Simulation summary

rhombohedral BiFeO3 (space group R3c), neutral Bi vacancy, 30-atom cell | PBE | mean outward shift of the defect site's first shell of neighbours: 0.251 Å | largest shift of a host atom: 0.367 Å
GeSi2N4 (space group Pm, #6), neutral germanium vacancy (V_Ge) (site 2 of 2), supercell size: 28 atoms | PBE | mean outward shift of the defect site's first shell of neighbours: 0.030 Å | largest shift of a host atom: 0.187 Å
NaBa6Sc (space group P-6m2, #187), neutral sodium on the barium site (Na_Ba) (site 1 of 2), supercell size: 24 atoms | PBE | mean outward shift of the defect site's first shell of neighbours: -0.044 Å | largest shift of a host atom: 0.243 Å
ordered Sn0.5Ge0.25Si0.25O2 (space group P2/m, #10), neutral silicon on the germanium site (Si_Ge), supercell size: 48 atoms | PBEsol | mean outward shift of the defect site's first shell of neighbours: -0.081 Å | largest shift of a host atom: 0.090 Å
TiTaNbC3 (space group Imm2, #44), neutral niobium on the titanium site (Nb_Ti), supercell size: 30 atoms | PBEsol | mean outward shift of the defect site's first shell of neighbours: 0.027 Å | largest shift of a host atom: 0.031 Å
ordered In0.5Ga0.25Al0.25N (space group P3m1, #156), neutral aluminum vacancy (V_Al), supercell size: 32 atoms | PBEsol | mean outward shift of the defect site's first shell of neighbours: 0.253 Å | largest shift of a host atom: 0.322 Å
In2Ga2P3As (space group Pmm2), neutral As-on-P antisite (site 2 of 2), 32-atom cell | PBEsol | mean outward shift of the defect site's first shell of neighbours: 0.065 Å | largest shift of a host atom: 0.068 Å
ordered GaP0.4As0.6 (space group Cm, #8), neutral arsenic vacancy (V_As) (site 2 of 3), supercell size: 30 atoms | PBE | mean outward shift of the defect site's first shell of neighbours: -0.250 Å | largest shift of a host atom: 0.397 Å